Computed values

crystal, symmetry, case, method, result
V3W, Fm-3m, "(110) surface, 8.5 Å film", r²SCAN+SOC, electron work function 4.8 eV
AgNiO4Pt, Imma, "neutral Ag monovacancy (V_Ag), supercell of 28 atoms", PBEsol+DMFT, largest persistent d-electron local moment in the paramagnet 1.410 μ_B; largest instantaneous d-electron local moment 1.646 μ_B
YNiGe2, Cmcm, "(001) surface, 4.1 Å film", HSE06, DOS within ~0.2 eV of E_F 0.514 states/eV per atom
SrMg2CrN4, Pmn21, -, PBEsol, shear sound speed (polycrystalline) 3.325 km/s; Debye temperature from elastic constants 465.7 K